MnS2, neutral sulfur-site vacancy (V_S) in a sheet, Mn-rich case, periodic cell with 36 atoms by HSE06 (remark: doubtful: it includes the strain energy of another functional's geometry) → formation energy -0.40 eV
Sr2Ni2As2N (C2/m) by rev-vdW-DF2 → density of states within about 0.4 eV of the Fermi energy 0.623 states/eV per atom
hexagonal MoCr2 (P6_3/mmc) by r²SCAN → density of states within about 0.4 eV of the Fermi energy 1.241 states/eV per atom
monoclinic Ga5Al2As4Sb3 (Cm), sulfur replacing arsenic (S_As) (site 4 of 4), site fraction 1/12 by r²SCAN → calculated ε(lowest unoccupied) − ε(highest occupied) 0.000 eV
AgCu5 (Amm2) by EAM (force field) → wavenumber of the lowest-lying optical phonon at the Brillouin zone centre (negative if imaginary) 73.05 1/cm
tetragonal ZrAg4 (110) (I4/m), film 18.5 angstroms in thickness by LDA → calculated bandgap 0.00 eV
Y5AuSe4 (I4/m) by N12 (remark: doubtful: it includes the strain energy of another functional's geometry) → E_f -1.45 eV/atom
CuGaSiSe4 (I-4), neutral Cu vacancy, 35-atom cell, from the pure elements by SevenNet-0 (machine-learned potential) → formation energy 0.34 eV
rhombohedral Ti7Co6 (10-11) (R-3m), film 12.5 angstroms in thickness by vdW-DF-C09 → electron work function 3.37 eV
monoclinic Au9Cu8Ag (Cm), distant dopant pair by GGA-PBEsol → density of states within about 0.4 eV of the Fermi energy 0.311 states/eV per atom
YRh4Ge2 (P42/mnm) by GGA-PBEsol → wavenumber of the lowest-lying optical phonon at the Brillouin zone centre (negative if imaginary) 83.25 1/cm
hexagonal TaVB4 (11-20) (P6/mmm), film 6.1 angstroms in thickness by HSE12s (remark: doubtful: it includes the strain energy of another functional's geometry) → γ_surf 2.97 J/m2
tetragonal CuO (P4_2/mmc), arsenic replacing copper (As_Cu), site fraction 1/16 by GGA-PBEsol → density of states within about 0.4 eV of the Fermi energy 0.589 states/eV per atom
HfZrO4 (I41/amd), (110) surface, 7.1 Å film by HSE12s → calculated smallest direct gap 5.096 eV
SrCa11 (P4/mmm), neutral Ca vacancy (site 3 of 5), 24-atom cell, Sr-rich by LDA (remark: doubtful: it includes the strain energy of another functional's geometry) → formation energy 1.80 eV
Fe3Pd13 (Amm2) by GGA-PBEsol → density of states within about 0.4 eV of the Fermi energy 0.977 states/eV per atom, degree of spin polarisation around EF -31.78 %, maximum local spin moment 3.314 Bohr magnetons